NiFe, (001) film, about 8 Å thick ({311} on the underlying cubic axes), with Ru for the outermost Fe by PBEsol → density of states within about 0.2 eV of the Fermi level 1.288 states/eV per atom, spin polarisation near the Fermi level -18.97 %, largest spin moment on one atom 2.634 μB
osbornite (TiN), (110) slab, 7.4 Å film by WC → density of states within about 0.2 eV of the Fermi level 0.465 states/eV per atom
Co₆Ir in C2/m, No. 12 by PBEsol → density of states within about 0.2 eV of the Fermi level 1.346 states/eV per atom, spin polarisation near the Fermi level -41.11 %, largest spin moment on one atom 1.684 μB
Al₂YGe₂ in P-3m1, No. 164, (11-20) slab, 4.2 Å film by PBEsol → density of states within about 0.2 eV of the Fermi level 0.466 states/eV per atom
BiSbTe3 in Immm, (100) surface, 4.6 Å film by PBE (remark: doubtful) → density of states within about 0.2 eV of the Fermi level 0.310 states/eV per atom
CoFeB₂ in Pmc2₁, No. 26 by r2SCAN → density of states within about 0.2 eV of the Fermi level 0.359 states/eV per atom, spin polarisation near the Fermi level -45.24 %, largest spin moment on one atom 1.522 μB
AgZr₂ in I4/mmm, No. 139, (001) slab, 17.9 Å film by PW91 → density of states within about 0.2 eV of the Fermi level 1.036 states/eV per atom
EuTe in Fm-3m, No. 225, (001) slab, 6.4 Å film by PBEsol (remark: doubtful) → density of states within about 0.2 eV of the Fermi level 0.684 states/eV per atom, spin polarisation near the Fermi level 93.26 %
Ca₂N, (11-20)-oriented slab, about 9 Å thick, with Sr for the outermost Ca by PBE → density of states within about 0.2 eV of the Fermi level 0.378 states/eV per atom
Al₄ZnCu in I422, No. 97, (100) slab, 9.1 Å film by PBE+D3(BJ) → density of states within about 0.2 eV of the Fermi level 0.391 states/eV per atom
TiGeSi in F222, No. 22, (110) slab, 8.4 Å film by PBEsol → density of states within about 0.2 eV of the Fermi level 0.568 states/eV per atom
orthorhombic SnPd by r2SCAN+SOC → density of states within about 0.2 eV of the Fermi level 0.221 states/eV per atom
AlRu₂Ta in P4/mmm, No. 123 by r2SCAN → density of states within about 0.2 eV of the Fermi level 0.201 states/eV per atom, mean Fermi velocity 5.235 10⁵ m/s
CuRuTiHf in P4mm, No. 99 by PBE → density of states within about 0.2 eV of the Fermi level 0.839 states/eV per atom, mean Fermi velocity 2.967 10⁵ m/s
dhcp Al, (10-10) slab, 12.4 Å film by PBE (remark: doubtful) → density of states within about 0.2 eV of the Fermi level 0.377 states/eV per atom
HfMo in Cmmm, (010) surface, 9.8 Å film by PBE → density of states within about 0.2 eV of the Fermi level 1.137 states/eV per atom
FeB in Cmcm, (001) surface, 5.9 Å film by PBEsol → density of states within about 0.2 eV of the Fermi level 0.802 states/eV per atom, spin polarisation near the Fermi level -52.61 %, largest spin moment on one atom 1.690 μB
NiFe₄ in I4/mmm, No. 139, (001) slab, 21.3 Å film by PBEsol → density of states within about 0.2 eV of the Fermi level 1.004 states/eV per atom, spin polarisation near the Fermi level -64.66 %, largest spin moment on one atom 2.881 μB
Cu₂Pt in P-3m1, No. 164, (11-20) slab, 5.4 Å film by PBE → density of states within about 0.2 eV of the Fermi level 0.420 states/eV per atom
Ge₃C in P6₃mc, No. 186, (10-10) slab, 12.5 Å film by PBEsol → density of states within about 0.2 eV of the Fermi level 0.250 states/eV per atom
ZnCo in P6/mmm, No. 191, (10-10) slab, 15.5 Å film by PBE → density of states within about 0.2 eV of the Fermi level 0.804 states/eV per atom, spin polarisation near the Fermi level -61.76 %, largest spin moment on one atom 1.516 μB
CoFe in Cmmm, (100) surface, 8.3 Å film by PBEsol (remark: doubtful) → density of states within about 0.2 eV of the Fermi level 1.036 states/eV per atom
SnTiS₂Se₂ in C2/m, No. 12 by PBEsol → density of states within about 0.2 eV of the Fermi level 0.300 states/eV per atom
TiHf₂N₃ in Immm, No. 71, (001) slab, 18.7 Å film by PBEsol → density of states within about 0.2 eV of the Fermi level 0.487 states/eV per atom
R8 Ge by r2SCAN → density of states within about 0.2 eV of the Fermi level 0.093 states/eV per atom
ZnCdO2 in P4/mmm, (110) surface, 9.2 Å film by PBEsol+D4 → density of states within about 0.2 eV of the Fermi level 0.042 states/eV per atom
Nb2CN in R-3m, (11-20) surface, 9.4 Å film by PBE → density of states within about 0.2 eV of the Fermi level 0.483 states/eV per atom
RhRu2 in P-3m1 by PBEsol → density of states within about 0.2 eV of the Fermi level 1.057 states/eV per atom, mean Fermi velocity 5.189 10⁵ m/s
RuIr in P4/mmm, (110) surface, 7.7 Å film by PBE → density of states within about 0.2 eV of the Fermi level 1.296 states/eV per atom
AlAg in P-6m2, No. 187, (11-20) slab, 8.9 Å film by PBEsol → density of states within about 0.2 eV of the Fermi level 0.367 states/eV per atom
CuAgTi₂ in P4mm, No. 99, (110) slab, 8.9 Å film by LDA → density of states within about 0.2 eV of the Fermi level 0.877 states/eV per atom
Al₃Cu₂ in I4/mmm, No. 139, (101) slab, 5.4 Å film by r2SCAN → density of states within about 0.2 eV of the Fermi level 0.452 states/eV per atom